Computed values

Formula  Symmetry  Case  Functional  Remark  Result
Ca5Zn2In  I4/mcm  (102) slab, top layer CaZn, then Ca  DFT-r2SCAN  -  outer atoms move out from slab middle (Zn) -0.21 Å; outer atoms move out from slab middle (Ca) -0.04 Å
La3SbO3  C2/m  -  r²SCAN with HSE06 band edges  -  p type limit above valence band -0.36 eV; n type limit below conduction band 0.54 eV
tristrontium tungstate (Sr3WO6)  R-3  Sr_i  r²SCAN with HSE06 band edges  further charges may be stable  zero phonon line (hole capture at charge +1) 3.42 eV; relaxation energy (hole capture at charge +1) 1.03 eV; mean phonon energy (hole capture at charge +1) 76 meV; lower bound on the Huang Rhys factor (hole capture at charge +1) 13.7; classical barrier to nonradiative capture (hole capture at charge +1) 1.37 eV; emission peak if radiative (hole capture at charge +1) 2.38 eV
MnPO4  Pnma  (010) surface, ending in O over MnPO2  r²SCAN+U  -  surface energy 0.4 J/m²
beta-zirconium  -  (100) slab, top layer Zr, then Zr  DFT-r2SCAN  -  tensile surface stress averaged over directions 2.2 N/m
β-silicon nitride  -  O_i-Si_N  DFT-HSE06  Si_N–O_i(+3) can rearrange into a lower defect; the host may rearrange around Si_N–O_i(+3); Si_N–O_i can rearrange into a lower defect  net spin moment (charge +3) 0 μB
Ti6Co16Si7  Fm-3m  (100) slab, top layer 4 Co, then 4 Co and Ti and, on the other side, top layer Ti4Si3, then 4 Co  DFT-r2SCAN  -  mean surface energy 2.48 J/m²; mean tensile surface stress averaged over directions 1.4 N/m
IrTe6Br3  R-3c  Se_Br  r²SCAN+rVV10 with HSE06 band edges  further charges may be stable  unpaired electrons (charge 0) 1; unpaired electrons (charge -1) 0.00
cesium tetrachlorochromate(II) (Cs2CrCl4)  I4/mmm  -  r²SCAN+rVV10  -  magnetisation 0.22 T; spin polarisation at Fermi level 100 %
CuZn2AlS4  I-42m  Zn vacancy, in the growth that favours it most  r²SCAN with HSE06 band edges  further charges may be stable  formation energy with Fermi level at valence band top (charge 0) 2.00 eV; formation energy with Fermi level at valence band top (charge -1) 2.11 eV; formation energy with Fermi level at valence band top (charge -2) 3.46 eV
dimolybdenum trisulfide (Mo2S3)  P21/m  neutral V_Mo, lattice site 2e, (x, y, z) = (0.31, 0.25, 0.51), at the Mo-rich chemical potential  DFT-r2SCAN  -  defect formation energy 1.4 eV
Sr4MnTiO8  Cmmm  neutral V_Mn, under manganese-rich conditions  r²SCAN+U  -  change of net moment 3 μB
tetragonal rutile stannic oxide  -  As_Sn, growth conditions most conducive to defect formation  r²SCAN with HSE06 band edges  -  formation energy with Fermi level at valence band top (charge +1) -1.77 eV; formation energy with Fermi level at valence band top (charge 0) 1.05 eV
Mg2ZnSeS2  Cmc21  Al_Mg  r²SCAN with HSE06 band edges  further charges may be stable  unpaired electrons (charge +1) 0.00; unpaired electrons (charge 0) 1
lithium peroxide (Li2O2)  C2/m  H_i, in equilibrium with the competing phases the host would decompose into  r²SCAN with HSE06 band edges  further charges may be stable  formation energy with Fermi level at valence band top (charge +1) 1.00 eV; formation energy with Fermi level at valence band top (charge 0) 0.89 eV; formation energy with Fermi level at valence band top (charge -1) 3.10 eV
MgCdZn2Te4  I-42m  Li_Cd, growth conditions most conducive to defect formation  r²SCAN+rVV10 with HSE06 band edges  further charges may be stable  formation energy with Fermi level at valence band top (charge 0) 1.03 eV; formation energy with Fermi level at valence band top (charge -1) 1.17 eV